Calculated properties

cinnabar (mercury(II) sulfide) | r2SCAN | band gap's slope at 300 K (by vibrations at a fixed lattice): -0.82 meV/K | band gap's zero point shift (by vibrations at a fixed lattice): -113 meV | band gap's shift at 300 K (by vibrations at a fixed lattice): -307 meV
fluorite-type strontium difluoride | r2SCAN | band gap's slope at 300 K (by vibrations at a fixed lattice): -1.73 meV/K | band gap's zero point shift (by vibrations at a fixed lattice): -683 meV | band gap's shift at 300 K (by vibrations at a fixed lattice): -981 meV
α-strontium metasilicate in #15 | r2SCAN | band gap's slope at 300 K (by thermal expansion): -0.16 meV/K | band gap's zero point shift (by thermal expansion): -33 meV | band gap's shift at 300 K (by thermal expansion): -65 meV
MgSc2Te4 in Fd-3m | r2SCAN | band gap's slope at 300 K (by vibrations at a fixed lattice): -0.10 meV/K | band gap's zero point shift (by vibrations at a fixed lattice): -46 meV | band gap's shift at 300 K (by vibrations at a fixed lattice): -62 meV